DFT results

Q: What does r²SCAN give for an ordered alloy with Sc substituting for 1 of 16 Mo atoms in Mo (space group #229) (Mo15Sc (Pm-3m), neutral cell, [100] uniaxial tension with lateral and shear stresses relaxed)?
A: The relative change in volume ΔV/V0 under 13.9% tensile strain is 5.8 %, the relative change in volume ΔV/V0 under 15% tensile strain is 6.0 %, the relative change in volume ΔV/V0 under 16.2% tensile strain is 6.2 % and the relative change in volume ΔV/V0 under 17.5% tensile strain is 6.4 %.

Q: What does optB86b-vdW give for an α-In2Se3-type In2S3 bilayer with the fourfold sides facing outward, sliding AbBcA BaCcB → AbBcA CbAaC (under +4% biaxial strain, stacking listed bottom to top, anions in uppercase) (remark: not checked against measurements)?
A: The energy per unit length of a shear soliton (FK model) is 0.766 eV/nm, the tensile DW energy (FK model) is 1.356 eV/nm and the width of a tensile stacking boundary according to the Frenkel-Kontorova model is 4.78 nm.

Task: estimate the r2SCAN+rVV10 result for a Si atom (in C2H8NSi; bonded to 2 H and N, and to N of the surface) of reacted SiH3(NMe2) (split into C2H8NSi (on Al and N) and H (on Al)) on clean AlN(10-10) (surface concentration Γ = 1.08 nm⁻²) (remark: other products may be lower).
Answer: d(Si–H) 1.48 Å, d(Si–N) 1.86 Å, Si(adsorbate)-N(surface) bond distance 1.72 Å and height h above the top non-H atom of the adsorbate-free slab 1.7 Å

Task: estimate the HSE result for a cadmium-on-arsenic substitution in α-As2Te3 (space group #12) (Wyckoff position 4i, 6-fold coordinated by Te at 2.87 Å on average, Δμi = 0 for all elements (elemental references)) (remark: not checked against measurements).
Answer: formation energy with the Fermi level at midgap -0.55 eV, lowest-formation-energy charge state at midgap -1 e, energy of formation for net charge +1 with the electron chemical potential at the VBM -0.26 eV and energy of formation for net charge -1 with the electron chemical potential at the VBM -0.18 eV

Task: estimate the r2SCAN+rVV10 result for the band of the symmetric N-C stretch of CH3 bonded to N (one mode per cell) at the reacting site after the step SiMe3(NMe2) → SiMe3* + NMe2* on bare (-111) surface of monoclinic HfO2 (1.3 nm² supercell) (remark: such values missed their lab check in r2SCAN+rVV10; the product may have lower forms).
Answer: harmonic wavenumber 883 cm^-1 and harmonic frequency of the deuterated isotopologue (D replacing H) 793 cm^-1

Task: estimate the r2SCAN+rVV10 result for the band of the symmetric Zr-O stretch of OH bonded to In and Zr (one mode per cell) at the reacting site after the step O-ZrCl3* + H2O → O-ZrCl2(OH)* + HCl (earlier: ZrCl4 binds at O-H and loses Cl as HCl) on amorphous InGaZnO4 surface with 6.9 OH groups per nm² (1.2 nm² supercell) (remark: one small patch, and a learned potential made the glass; other bonds also changed, which the equation doesn't show; the product may have lower forms).
Answer: mean length of the bonds involved in the stretch 2.078 Å and Cartesian force constant of the bonded pair projected onto the bond axis 9.2 eV/Å²

Q: What does DD-PBE0 on HSE06 geometries give for a fluorine-on-oxygen substitution neighboring an aluminum-on-silicon substitution in zircon-type ZrSiO4 (charge -1, spin 1/2, about Cs symmetry, nucleus: O with 1 Si at 1.62 Å and 2 Zr at 2.15 to 2.34 Å, 2.34 Å from the atom with the most spin)?
A: The isotropic hyperfine interaction with the oxygen-17 nucleus is 1.40 MHz, the anisotropic ¹⁷O hyperfine coupling constant b (A∥ = a + 2b) is -0.64 MHz, the e²qQ/h for ¹⁷O is -3.14 MHz and the net unpaired spin inside the atomic Voronoi polyhedron is 0.010 electrons.

Q: What does r2SCAN+rVV10 give for the ligand transfer F* + BI3 → I* + BFI2, which hands I to a top Al atom (originally bonded to 3 O and 3 F) on fluorinated α-Al2O3(0001), with 15.3 F per nm² (1.37 nm² cell) (remark: not checked against measurements; a surface atom is also pulled from its site)?
A: The ΔE from separated reactants to adsorbed products, prior to desorption is 1.71 eV.

Q: What does r2SCAN+rVV10 give for the band of the N-H stretch of NH bonded to C and two W (one mode per cell) at the reacting site after the step aniline → NHPh* + H* (aniline dissociates at a bond to H) on bare W(110) (1.1 nm² cell) (remark: the product may have lower forms)?
A: The mean length of the bonds involved in the stretch is 1.018 Å and the Cartesian force constant of the bonded pair projected onto the bond axis is 39.4 eV/Å².

Q: What does PBE0-D3(BJ)//ωB97X-D3(BJ) give for the reactant complex of the gas-phase protolysis Zr(NH2)2Cl2 + NH3 → Zr(NH2)3Cl + HCl (singlet) (remark: not checked against measurements)?
A: The enthalpy change from the free reactants at 298 K is -74.2 kJ mol⁻¹.

Task: estimate the HSE06 on r2SCAN geometries result for an O atom (bonded to 4 In; 3.57 Å from the defect) at an O vacancy (charge 0; the missing O was bonded to 3 In and 1 Ga; nearest metals Ga at 1.5 Å, In at 2.2 Å, In at 2.2 Å, In at 2.8 Å and In at 3.6 Å) in a-InGaZnO (In:Ga:Zn = 10:1:1) (remark: such values missed their lab check; a learned potential made the glass; the structure isn't a minimum in HSE06; includes a lasting rearrangement of the glass; the sign means little, as η is near 1).
Answer: C_Q (e²qQ/h) of ¹⁷O -0.54 MHz

Q: What does LAK on r2SCAN geometries give for an O atom (bonded to 3 In and 1 Ga; 3.34 Å from the defect) at interstitial H (charge -1; as a hydroxyl; nearest metals In at 2.6 Å, In at 2.7 Å, In at 2.7 Å, In at 3.0 Å and In at 3.1 Å) in a-InGaZnO (In:Ga:Zn = 4:1:1) (remark: such values missed their lab check; a learned potential made the glass; it may ionize in a larger cell; metals trap two of the electrons, and in HSE06 such forms are almost never as stable as charge +1)?
A: The C_Q (e²qQ/h) of ¹⁷O is 2.39 MHz.